DFT results

VCo2NiSi2 [Pmn21], (100) surface, 3.6 Å film by rVV10 -> electronic density of states near the Fermi level (within about 0.2 eV) 0.883 states/eV per atom
RuWO4(100) [Cmmm], 3.4 Å slab by GGA-PBE -> electronic density of states near the Fermi level (within about 0.2 eV) 1.070 states/eV per atom
B1 yttrium antimonide(110), 10.8 Å slab by GGA-PBEsol -> electronic density of states near the Fermi level (within about 0.2 eV) 0.337 states/eV per atom
NbTa2C3(110) [I4/mmm], 6.7 Å slab by GGA-PBE -> electronic density of states near the Fermi level (within about 0.2 eV) 0.362 states/eV per atom
RuNiCu [I4mm], (110) surface, 3.7 Å film by GGA-PBE -> electronic density of states near the Fermi level (within about 0.2 eV) 1.538 states/eV per atom
PbGeSi6C6Sn2 [Pm], free-standing 2D crystal, 2 layers thick by r2SCAN+SOC -> electronic density of states near the Fermi level (within about 0.2 eV) 0.155 states/eV per atom
Co2CSe(100) [Pmn2_1], 5.6 Å slab by AM05 -> electronic density of states near the Fermi level (within about 0.2 eV) 1.026 states/eV per atom
B2 MoW [Pm-3m] by rev-vdW-DF2 -> electronic density of states near the Fermi level (within about 0.2 eV) 0.522 states/eV per atom, average electron speed at the Fermi level 6.401 10⁵ m/s